compound & symmetry & system & theory & electron affinity χ [eV] \\
\hline
(110)-oriented half-Heusler lithium zinc nitride surface & - & 7.0 Å thin film & RPBE+D3 & 2.22 \\
(11-20)-oriented SiC$_3$ surface & No. 160 & 5.6 Å thin film & PBEsol & 4.67 \\
Ga4AlP5 & I-4m2 & (100) surface, 3.9 Å film & r2SCAN & 3.71 \\
WSeTe & Imm2 & sheet, 2 layers & r2SCAN+rVV10 & 3.77 \\